Simulation summary

We ran DFT-PBEsol on Au$_2$BiCs$_4$Sb (space group Amm2) and found that its V/N is 41 Å^3/atom.
When N$_2$TiZn (space group I-42d) (+3% biaxial strain in the (001) plane) is calculated with PET-OMat-S (machine-learned potential), the V/N is 13 Å^3/atom.
When Zr2TaNb5S12 (space group P1) is calculated with GFN1-xTB (tight binding), the V/N is 20 Å^3/atom.
When Ga$_2$InZn (space group P4/mmm) is calculated with OFR2, the V/N is 19 Å^3/atom.
When Ti3LiAl2 (space group Cmmm) is calculated with PET-OMAD-S (machine-learned potential), the V/N is 16 Å^3/atom.
When RhBiSe (space group P213) is calculated with PET-OMat-S+D3(BJ) (machine-learned potential), the V/N is 21 Å^3/atom.
We ran DFT (LDA) on LuSi (space group Cmcm) and found that its V/N is 19 Å^3/atom.
We ran DFT-PBEsol on Cu$_2$InLaO$_4$ (space group P-3m1) and found that its V/N is 16 Å^3/atom.